{"compound": "wurtzite AlN", "system": "Ca–Mg defect pair (Ca_{Al}–Mg_{Al}), charge 0, spin 1, about Cs symmetry, nucleus: N with 3 Al at 1.92 to 1.94 Å and 1 Ca at 2.22 Å, with the most spin", "method": "DFT-HSE06", "remark": "the ground state is unsure", "principal ¹⁴N hyperfine value (smallest in size) [MHz]": -5.81, "principal ¹⁴N hyperfine value (middle in size) [MHz]": -5.89, "principal ¹⁴N hyperfine value (largest in size) [MHz]": 47.4, "core-polarization part of the isotropic ¹⁴N hyperfine coupling [MHz]": -17.6}